Simulation summary

r2SCAN+U+rVV10 gives CoPdCl4 (C2/c, No. 15) a mean Bader charge (Co) of 1.26 e, a mean Bader charge (Pd) of 0.69 e and a mean Bader charge (Cl) of -0.49 e. DFT (r2SCAN) gives Y5Co2In4 (Pbam, No. 55) a mean Bader basin volume (Y) of 17.3 Å³, a mean Bader basin volume (Co) of 22.4 Å³ and a mean Bader basin volume (In) of 31.9 Å³. r2SCAN+U+rVV10 gives Ga2VBr8 (C2/m, No. 12) a field gradient Vzz (Ga) of -3.99 ×10²¹ V/m², a field gradient's asymmetry (Ga) of 0.56, a quadrupole coupling size (Ga) of 16.5 MHz, a highest NQR line (Ga) of 8.67 MHz, a field gradient Vzz (V) of 0.75 ×10²¹ V/m² and a field gradient's asymmetry (V) of 0.00. hybrid DFT (HSE06) predicts that Cs2Pa3O8 (C2/m) has a calculated band gap of 0.58 eV. DFT (r2SCAN) predicts that AgTaS3 (Cmcm, No. 63) has an interband ε2 (0.5 eV) of 2.4, an interband ε2 (0.75 eV) of 1.6, an interband ε2 (1 eV) of 2.8, an interband ε2 (1.25 eV) of 2.9, an interband ε2 (1.5 eV) of 3.2 and an interband ε2 (2 eV) of 5.1. r2SCAN shifted to the HSE06 gap gives Ca5SnS6 (C2/m, No. 12) a refractive index at long wavelengths of 2.34, an electronic permittivity of 5.49, a refractive index at 589 nm of 2.47, a birefringence at long wavelengths of 0.003, a birefringence at 589 nm of 0.004 and a Abbe number of 13. DFT (r2SCAN) predicts that Ca2MgCu4Ga3 (P-4m2, No. 115) has a mean Bader charge (Ca) of 1.40 e, a mean Bader charge (Mg) of 1.45 e, a mean Bader charge (Cu) of -0.77 e and a mean Bader charge (Ga) of -0.39 e. r2SCAN+rVV10 shifted to the HSE06 gap predicts that alpha-BeI2 has a refractive index at 589 nm (along a) of 2.01, a refractive index at 589 nm (along b) of 2.02 and a refractive index at 589 nm (along c) of 2.09. Experimentally, it has a refractive index of 1.954 (orthorhombic, at 589 nm, middle principal value) and a refractive index of 1.988 (orthorhombic, at 589 nm, greatest principal value). DFT (r2SCAN) gives Co3Pd3Pt2 (Cmmm, No. 65) a magnetic moment of 0.99 μB per atom. DFT (r2SCAN) gives ordered In1.5Ga4.5Sn (Immm, No. 71) a formation energy of 0.11 eV per atom. hybrid DFT (HSE06) predicts that AgMgZnF6 (C2/c, No. 15) has a calculated least direct gap of 2.79 eV. DFT (r2SCAN) gives tetragonal KBH4 a gap slope with pressure of -84.9 meV/GPa, a calculated gap slope with log volume of 1.41 eV, a calculated least direct gap slope with log volume of 0.97 eV and a hydrostatic bulk modulus of 16.6 GPa. DFT (r2SCAN) gives Nb5RuPt4 (P4/mmm, No. 123) an interband ε2 (0.5 eV) of 95, an interband ε2 (0.75 eV) of 63, an interband ε2 (1 eV) of 37, an interband ε2 (1.25 eV) of 35, an interband ε2 (1.5 eV) of 35 and an interband ε2 (2 eV) of 33. DFT (r2SCAN) gives Rh2ZnB (R3m, No. 160) an absorption of a small sphere in water (400 to 700 nm) of 18 μm²/μm³ and an absorption of a small sphere in water (700 to 1350 nm) of 8.7 μm²/μm³. r2SCAN+U gives CeYCl5 (P2_1/m, No. 11) a field gradient Vzz (Y) of -0.40 ×10²¹ V/m² and a field gradient's asymmetry (Y) of 0.67. DFT (r2SCAN) gives Sr2LaAg6 (P6/mmm, No. 191) a shear modulus of 16.9 GPa, a Young's modulus of 45.3 GPa, a Poisson ratio of 0.34, a density of 6.83 g/cm³, a hydrostatic bulk modulus of 43.2 GPa and a universal anisotropy index of 0.46. DFT (r2SCAN) predicts that TiRh (P4/mmm) has a states at the Fermi level of 1.12 per eV per atom. DFT (r2SCAN) gives Li2PtF6 (P4_2/mnm, No. 136) a mean Bader basin volume (Li) of 2.9 Å³, a mean Bader basin volume (Pt) of 12.2 Å³ and a mean Bader basin volume (F) of 13.2 Å³. r2SCAN+rVV10 gives In3ThCl7 (Cm, No. 8) a distance to the next valence band of 0.25 eV. DFT (r2SCAN) gives MnFe6Ge6 (P6/mmm, No. 191) a bulk modulus of 125 GPa. DFT (r2SCAN) predicts that ScPdAu6 (C2/m) has a field gradient Vzz (Sc) of 0.80 ×10²¹ V/m², a field gradient's asymmetry (Sc) of 0.56, a quadrupole coupling size (Sc) of 4.26 MHz, a highest NQR line (Sc) of 0.884 MHz, a field gradient Vzz (Pd) of -1.67 ×10²¹ V/m² and a field gradient's asymmetry (Pd) of 0.69. DFT (r2SCAN) predicts that Y3Mg4Pd4 (Immm, No. 71) has a plasma frequency of 3.59 eV, a rms Fermi velocity of 4.46 ×10⁵ m/s, a resistivity times mean free path of 18.3 ×10⁻¹⁶ Ω m², a lowest plasma frequency of 3.25 eV, a highest plasma frequency of 3.90 eV and a resistivity times mean free path along best axis of 15.2 ×10⁻¹⁶ Ω m². r2SCAN shifted to the HSE06 gap predicts that Na2(IO3)(OH) (Pmn2_1, No. 31) has an onset of direct absorption at 1 per μm of 5.02 eV, a calculated onset above band gap of 0.00 eV, an onset of direct absorption at 10 per μm of 5.11 eV, a direct absorption at 589 nm of 0.00 per μm and an efficiency of an ideal solar cell 0.5 μm thick by direct absorption of 0.0 %. r2SCAN+rVV10 predicts that YCuSnTe2Se (Cmcm, No. 63) has an electron effective mass of 0.50 electron masses. DFT (r2SCAN) gives CaRhAs (I4_1md, No. 109) a width of hyperbolic range of 0.00 eV and a mean interband ε2 from 800 to 2500 nm of 26. r2SCAN+rVV10 predicts that C30H22N8O2 (P-1) has an elastic constant (C44) of 10.0 GPa, an elastic constant (C55) of 8.0 GPa, an elastic constant (C66) of 9.6 GPa, an elastic constant (C14) of 1.0 GPa, an elastic constant (C15) of -1.6 GPa and an elastic constant (C16) of 5.6 GPa. DFT (r2SCAN) predicts that LiSmEu2O4 (Pnma, No. 62) (remark: 4f moments left out) has a log moment slope with log volume of 0.02 and a hydrostatic bulk modulus of 101 GPa. DFT (r2SCAN) predicts that Hf2ZrCu9 (R-3m, No. 166) has a formation energy of -0.10 eV per atom. DFT (r2SCAN) gives Ti5RuPd4 (P4/mmm, No. 123) a formation energy of -0.57 eV per atom. DFT (r2SCAN) gives Hf2Mn3Ge4 (Fmmm, No. 69) an elastic constant (C11) of 289 GPa, an elastic constant (C12) of 57.4 GPa, an elastic constant (C13) of 54.4 GPa, an elastic constant (C22) of 272 GPa, an elastic constant (C23) of 72.8 GPa and an elastic constant (C33) of 338 GPa. DFT (r2SCAN) predicts that CaMg4Au5 (P4/mmm, No. 123) has a states at the Fermi level of 0.33 per eV per atom. r2SCAN+U shifted to the HSE06 gap predicts that NiU2O6 (P321, No. 150) has a refractive index at long wavelengths of 2.17, an electronic permittivity of 4.70, a refractive index at 589 nm of 2.23, a birefringence at long wavelengths of 0.011, a birefringence at 589 nm of 0.014 and a Abbe number of 26.